First-principles data

1. Ga-Zn-O in the amorphous phase (Ga:Zn at. ratio 2:1), Ga atom (bonded to 5 O; to 4 O without the defect; 2.85 Å from the defect) at interstitial H (charge -1; as H on metal; nearest metals Zn at 1.7 Å, Ga at 1.7 Å, Ga at 2.8 Å, Ga at 3.0 Å and Ga at 3.4 Å): r²SCAN (remark: not checked against measurements; a learned potential made the glass; usually not the lowest form at this charge; without the cell's charged background, about 0.2 eV higher per unit of positive charge; with the core hole its sign may differ) initial-state Ga 1s binding-energy shift (relative to its element's mean in the defect-free film) 0.55 eV, initial-state Ga 1s binding-energy shift (relative to the same atom without the defect) 0.24 eV
2. amorphous In-Ga oxide (In:Ga = 1:1), Ga atom (bonded to 4 O; to 5 O without the defect; 3.06 Å from the defect) at interstitial H (charge -1; as H on metal; nearest metals In at 1.8 Å, In at 2.0 Å, Ga at 3.1 Å, Ga at 3.5 Å and Ga at 3.7 Å): r²SCAN (remark: not checked against measurements; a learned potential made the glass; usually not the lowest form at this charge; without the cell's charged background, about 0.2 eV higher per unit of positive charge; with the core hole its sign may differ) initial-state Ga 1s binding-energy shift (relative to its element's mean in the defect-free film) -0.09 eV, initial-state Ga 1s binding-energy shift (relative to the same atom without the defect) -0.14 eV
3. amorphous Ga-Zn oxide (Ga:Zn = 1:5), Ga atom (with a share of the trapped electrons; neighbours O at 1.86, 1.90 and 1.91 Å; nearest metal Zn at 2.40 Å; 1.45 Å from the defect) at an O vacancy (charge 0; the missing O was bonded to 1 Ga and 3 Zn; nearest metals Ga at 1.4 Å, Zn at 1.7 Å, Zn at 2.0 Å, Zn at 2.3 Å and Zn at 3.4 Å): r²SCAN (remark: not checked against measurements; a learned potential made the glass; with the core hole its sign may differ) initial-state Ga 1s binding-energy shift (relative to its element's mean in the defect-free film) -0.10 eV, initial-state Ga 1s binding-energy shift (relative to the same atom without the defect) 0.46 eV
4. amorphous In-Ga-Zn oxide (In:Ga:Zn = 2:3:1), Ga atom (bonded to 4 O; 3.80 Å from the defect) at an O vacancy (charge +2; the missing O was bonded to 4 In; nearest metals In at 2.0 Å, In at 2.3 Å, In at 2.3 Å, In at 2.4 Å and Ga at 3.8 Å): r²SCAN (remark: not checked against measurements; a learned potential made the glass; includes a lasting rearrangement of the glass; without the cell's charged background, about 0.2 eV higher per unit of positive charge; with the core hole its sign may differ) initial-state Ga 1s binding-energy shift (relative to its element's mean in the defect-free film) -0.23 eV, initial-state Ga 1s binding-energy shift (relative to the same atom without the defect) -0.12 eV
5. Ga2O3 with an amorphous structure, Ga atom (bonded to 6 O; 2.85 Å from the defect) at interstitial H (charge -1; as H on metal; nearest metals Ga at 1.6 Å, Ga at 1.8 Å, Ga at 2.8 Å, Ga at 2.8 Å and Ga at 3.0 Å): r²SCAN (remark: not checked against measurements; a learned potential made the glass; usually not the lowest form at this charge; includes a lasting rearrangement of the glass; without the cell's charged background, about 0.2 eV higher per unit of positive charge; with the core hole its sign may differ) initial-state Ga 1s binding-energy shift (relative to its element's mean in the defect-free film) 0.01 eV, initial-state Ga 1s binding-energy shift (relative to the same atom without the defect) 0.04 eV
6. amorphous In-Ga oxide (In:Ga = 1:2), Ga atom (neighbours O at 1.85, 1.87 and 1.88 Å; H at 1.60 Å; nearest metal Ga at 3.06 Å; 1.6 Å from the defect) at an O vacancy holding one H (charge +1; as H on metal; the missing O was bonded to 1 In and 2 Ga; nearest metals Ga at 1.8 Å, Ga at 1.9 Å, In at 2.1 Å, Ga at 3.0 Å and Ga at 3.3 Å): r²SCAN (remark: not checked against measurements; a learned potential made the glass; without the cell's charged background, about 0.2 eV higher per unit of positive charge; with the core hole its sign may differ) initial-state Ga 1s binding-energy shift (relative to its element's mean in the defect-free film) 0.47 eV, initial-state Ga 1s binding-energy shift (relative to the same atom without the defect) 0.42 eV
7. amorphous In-Ga oxide (In:Ga = 1:5), Ga atom (bonded to 4 O; 3.85 Å from the defect) at an O vacancy holding one H (charge -1; as H on metal; the missing O was bonded to 1 In and 2 Ga; nearest metals In at 1.9 Å, Ga at 2.0 Å, Ga at 2.8 Å, Ga at 3.5 Å and Ga at 3.6 Å): r²SCAN (remark: not checked against measurements; a learned potential made the glass; it may ionize in a larger cell; metals trap two of the electrons, and in HSE06 such forms are almost never as stable as charge +1; without the cell's charged background, about 0.2 eV higher per unit of positive charge; with the core hole its sign may differ) initial-state Ga 1s binding-energy shift (relative to its element's mean in the defect-free film) -0.24 eV, initial-state Ga 1s binding-energy shift (relative to the same atom without the defect) -0.04 eV
8. amorphous Ga-Zn oxide (Ga:Zn = 1:1), Ga atom (bonded to 5 O; to 4 O without the defect; 3.37 Å from the defect) at an O vacancy (charge +2; the missing O was bonded to 2 Ga and 1 Zn; nearest metals Zn at 1.5 Å, Ga at 2.1 Å, Ga at 2.9 Å, Zn at 3.1 Å and Ga at 3.3 Å): r²SCAN (remark: not checked against measurements; a learned potential made the glass; includes a lasting rearrangement of the glass; without the cell's charged background, about 0.2 eV higher per unit of positive charge; with the core hole its sign may differ) initial-state Ga 1s binding-energy shift (relative to its element's mean in the defect-free film) -0.15 eV, initial-state Ga 1s binding-energy shift (relative to the same atom without the defect) 0.26 eV
9. amorphous InGaZnO4 cooled from the melt at 270 K/ps, Ga atom (bonded to 4 O; 3.79 Å from the defect) at an O vacancy (charge +2; the missing O was bonded to 1 In, 1 Ga and 1 Zn; nearest metals Zn at 1.9 Å, In at 2.2 Å, Zn at 2.5 Å, Ga at 3.1 Å and Zn at 3.4 Å): r²SCAN (remark: not checked against measurements; a learned potential made the glass; includes a lasting rearrangement of the glass; without the cell's charged background, about 0.2 eV higher per unit of positive charge; with the core hole its sign may differ) initial-state Ga 1s binding-energy shift (relative to its element's mean in the defect-free film) 0.11 eV, initial-state Ga 1s binding-energy shift (relative to the same atom without the defect) 0.05 eV
10. amorphous InGaZnO_x (In/Ga/Zn molar ratio 1/2/1), Ga atom (bonded to 4 O; 3.19 Å from the defect) at interstitial H (charge -1; as H on metal; nearest metals Ga at 1.6 Å, Zn at 2.6 Å, Ga at 2.8 Å, Zn at 2.9 Å and In at 3.0 Å): r²SCAN (remark: not checked against measurements; a learned potential made the glass; usually not the lowest form at this charge; includes a lasting rearrangement of the glass; without the cell's charged background, about 0.2 eV higher per unit of positive charge; with the core hole its sign may differ) initial-state Ga 1s binding-energy shift (relative to its element's mean in the defect-free film) -0.04 eV, initial-state Ga 1s binding-energy shift (relative to the same atom without the defect) -0.14 eV
11. amorphous InGaZnO_x (In/Ga/Zn molar ratio 1/1/2), Ga atom (neighbours O at 1.91, 1.92, 1.96 and 1.98 Å; H at 1.66 Å; nearest metal Zn at 2.84 Å; 1.66 Å from the defect) at interstitial H (charge -1; as H on metal; nearest metals Ga at 1.7 Å, Zn at 1.8 Å, Zn at 2.3 Å, Ga at 2.4 Å and Ga at 3.5 Å): r²SCAN (remark: not checked against measurements; a learned potential made the glass; usually not the lowest form at this charge; without the cell's charged background, about 0.2 eV higher per unit of positive charge; with the core hole its sign may differ) initial-state Ga 1s binding-energy shift (relative to its element's mean in the defect-free film) 0.02 eV, initial-state Ga 1s binding-energy shift (relative to the same atom without the defect) -0.22 eV
12. amorphous Ga-Zn oxide (Ga:Zn = 5:1), Ga atom (bonded to 5 O; 3.16 Å from the defect) at interstitial H (charge -1; as H on metal; nearest metals Ga at 1.6 Å, Ga at 2.7 Å, Ga at 3.2 Å, Ga at 3.2 Å and Zn at 3.4 Å): r²SCAN (remark: not checked against measurements; a learned potential made the glass; usually not the lowest form at this charge; includes a lasting rearrangement of the glass; without the cell's charged background, about 0.2 eV higher per unit of positive charge; with the core hole its sign may differ) initial-state Ga 1s binding-energy shift (relative to its element's mean in the defect-free film) -0.60 eV, initial-state Ga 1s binding-energy shift (relative to the same atom without the defect) -0.45 eV
13. amorphous In-Ga-Zn oxide (In:Ga:Zn = 1:4:1), Ga atom (bonded to 4 O; 3.48 Å from the defect) (the lower in shift of 2 such) at an O vacancy (charge +2; the missing O was bonded to 3 Ga; nearest metals Ga at 2.4 Å, Ga at 2.7 Å, Ga at 2.9 Å, Ga at 3.3 Å and Ga at 3.5 Å): r²SCAN (remark: not checked against measurements; a learned potential made the glass; without the cell's charged background, about 0.2 eV higher per unit of positive charge; with the core hole its sign may differ) initial-state Ga 1s binding-energy shift (relative to its element's mean in the defect-free film) -0.14 eV, initial-state Ga 1s binding-energy shift (relative to the same atom without the defect) 0.01 eV
14. amorphous In-Ga-Zn oxide (In:Ga:Zn = 2:1:3), Ga atom (bonded to 5 O; 2.91 Å from the defect) at an O vacancy (charge 0; the missing O was bonded to 2 In and 1 Zn; nearest metals Zn at 1.3 Å, In at 2.1 Å, In at 2.2 Å, Ga at 2.9 Å and Ga at 3.0 Å): r²SCAN (remark: not checked against measurements; a learned potential made the glass; with the core hole its sign may differ) initial-state Ga 1s binding-energy shift (relative to its element's mean in the defect-free film) 0.34 eV, initial-state Ga 1s binding-energy shift (relative to the same atom without the defect) -0.02 eV